Task: estimate the ωB97M-V//ωB97X-D3(BJ) result for the gas-phase dissociation NbMe2⁺ → NbMe + CH3⁺ (remark: not checked against measurements).
Answer: 0 K dissociation energy 5.92 eV

Q: What does scalar-relativistic CCSD(T) give for a neutral Ne atom interacting with a neutral Br atom in vacuum (b = 0 trajectory on the lowest electronic state found, as a function of relative translational energy) (remark: not checked against measurements)?
A: The minimum approach distance at an energy of 1000 eV is 0.4455 Å and the minimum approach distance at an energy of 3000 eV is 0.2922 Å.

Q: What does ωB97M-V//ωB97X-D3(BJ) give for the gas-phase dissociative ionization e⁻ + CuCp(CNMe) → CuCp⁺ + CNMe + 2 e⁻ (CNMe: methyl isocyanide) (remark: not checked against measurements)?
A: The thermodynamic threshold energy at 0 K is 9.52 eV.

Q: What does LAK ΔSCF on r2SCAN geometries give for an O atom (neighbours Zn at 2.00 Å (which has 4 O), In at 2.10 Å (6 O), In at 2.22 Å (6 O), In at 2.22 Å (6 O)) in amorphous InGaZnO4 (cooled at 270 K/ps) (defect-free, quenched sample 6) (remark: not checked against measurements; a learned potential made the glass)?
A: The oxygen 1s core-level binding energy minus its mean value in the film without defects is -0.36 eV.

Q: What does r2SCAN give for the point defect V$_\text{Zr}$ in zirconium monosilicide (Cmcm, #63) (remark: this method missed its lab check on diffusion in compounds)?
A: The effective energy of formation of the defect at 300 °C, stoichiometric crystal is 2.27 eV.

Q: What does LAK give for CrB-type NbB (Cmcm) (remark: not checked against measurements)?
A: The (ρ₀λ)_a, constant mean free path is 19.2 ×10⁻¹⁶ Ω m², the resistivity–mean free path product for transport along b, constant-λ approximation is 13.1 ×10⁻¹⁶ Ω m², the ρλ along the c axis at constant λ is 12.6 ×10⁻¹⁶ Ω m² and the direction-averaged ρ₀λ product (constant mean free path approximation) is 14.4 ×10⁻¹⁶ Ω m².

Q: What does r2SCAN+rVV10 give for a single Cu adatom at a B step (with a triangular microfacet), with Sn in every second site of its edge, of Cu(111) (remark: this method missed its lab check on metal adatoms; the added element's arrangement is assumed; one such structure, met by chance)?
A: The atomic adsorption energy with respect to the isolated atom, once incorporated into or reconstructing the surface is -3.772 eV.

Q: What does optB88-vdW//rev-vdW-DF2 give for the reaction CH3NCH* → CH3N* + CH* on Al/Rh-terminated RhAl(110) (remark: not checked against measurements)?
A: The reaction energy at infinite separation of the adsorbed species is 0.37 eV.

Q: What does HSE06 on r2SCAN+rVV10 geometries give for an unsupported (110) nanosheet comprising 6 cationic layers of t-Hf$_{0.5}$Zr$_{0.5}$O$_2$ (P42/nmc) (indices defined for lattice constants 3.6, 3.6, 5.2 Å, hafnium and zirconium occupying alternate planes, double-sided adsorption with 2 H$_2$O per side in a 26 Å² cell) (remark: not checked against measurements)?
A: The bulk energy difference ΔE, parent phase minus monoclinic (P21/c) phase is 124.8 meV per cation.

Task: estimate the ωB97M-V//ωB97X-D3(BJ) result for the gas-phase dissociation Si(vinyl)Cl2⁻ → Si(vinyl)Cl⁻ + Cl (remark: not checked against measurements).
Answer: 0 K dissociation energy 4.51 eV

Q: What does harmonic transition-state theory on r2SCAN+rVV10//rev-vdW-DF2 give for the surface reaction CH* → C* + H* over the Al-terminated (100) plane of RuAl (remark: the same calculation in rev-vdW-DF2 missed its lab check on barriers; the barrier may be too low, as DFT didn't follow the whole path)?
A: The lg(k$_{fwd}$/s⁻¹) at 200 °C is -1.7, the lg(k$_{fwd}$/s⁻¹) at 300 °C is 0.9, the lg(k$_{fwd}$/s⁻¹) at 400 °C is 2.7 and the log10 k$_b$ (s⁻¹ per site, unit coverages) at 300 °C is 7.3.

Task: estimate the RPBE on rescaled rev-vdW-DF2 geometries result for Rh in place of one Si atom 4.4 Å below the Si-terminated tetragonal MoSi2(112) surface (remark: the same calculation in rev-vdW-DF2 missed its lab check on pure metals).
Answer: substitution energy E$_{sub}$ (Rh on the Si site, elemental solid reference states) 2.29 eV